First-principles data

Crystal  Case  Functional  Remark  Mean reaction energy (from zero up to this coverage) [eV]  Mean reaction energy (from 2.4 per nm² up to this coverage) [eV]
initially clean ZrN(100) with 4.8 nm⁻² of N replaced, each by 3 Cl  reaction N(surface) + 3 HCl(g) → 3 Cl(surface) + NH3(g), 0.84 nm² cell  r²SCAN+rVV10  not checked against measurements; a rebuilt layer, which a real surface needn't reach  -3.54  -2.63